When the etch step (*N)(*O)2Si(NH2) + HF(g) → (*N)(*O)SiF(NH2) + *OH (HF breaking the Si-O back bond) on amorphous Si2N2O with 1.7 NH2, 3.4 OH and 3.4 NH per nm² (at the Si that starts bonded to O at 1.63, O at 1.64, N at 1.71 and N at 1.72 Å, whose 1.63 Å bond breaks, 1.18 nm² cell) is calculated with r2SCAN+rVV10 (remark: its edge-sharing tetrahedra may be unusually reactive; one patch of a glass that a learned potential made; one site of one small amorphous model; the surface is metastable, as it has a lower form), the length of the new Si-F bond in the product is 1.59 Å and the length of the new O-H bond in the product is 0.97 Å. We ran r2SCAN+rVV10 on the etch step (*GeH)(*Si)2SiH + F2(g) → (*Si)2SiHF + *GeHF (F2 breaking the Si-Ge dimer bond) on Si0.5Ge0.5(100)-(2×1), with one H on each dimer atom (at the Si that starts bonded to H at 1.49, Si at 2.35, Si at 2.36 and Ge at 2.46 Å, whose 2.46 Å bond breaks, 1.22 nm² cell) (remark: one random arrangement of the alloy) and found that its length of the new Si-F bond in the product is 1.60 Å and its length of the new Ge-F bond in the product is 1.78 Å. We ran r2SCAN+rVV10 on the etch step (*Si)2(*SiH)Si• + CHF3(g) → (*Si)2(*SiH)SiF + CHF2(g) (the dangling bond taking F from CHF3) on silicon (100) surface in the 2×1 reconstruction with one hydrogen atom at each end of every dimer (1.18 nm² cell) and found that its length of the new Si-F bond in the product is 1.62 Å. We ran r2SCAN+rVV10 on the etch step (*O)2SiF2 + HF(g) + H2O(g) → (*O)SiF3 + *OH + H2O(g) (HF breaking the Si-O back bond, with H2O as the proton's relay; once the site has reacted with 1 HF) on amorphous SiO2 with a surface F coverage of 4.1 nm⁻² (at the Si that starts bonded to F at 1.56, F at 1.57, O at 1.60 and O at 1.60 Å, whose 1.60 Å bond breaks, 1.45 nm² cell) (remark: one patch of a glass that a learned potential made; one site of one small amorphous model; the surface is metastable, as it has a lower form) and found that its length of the new Si-F bond in the product is 1.56 Å and its length of the new O-H bond in the product is 0.97 Å. When the etch step (*N)2(*NH)SiH + HF(g) → (*N)2(*NH)SiF + H2(g) (HF replacing H) on β-Si3N4(0001) at 6.0 Si-H/nm² plus 6.0 NH/nm² (1.50 nm² cell) is calculated with r2SCAN+rVV10, the length of the new Si-F bond in the product is 1.61 Å.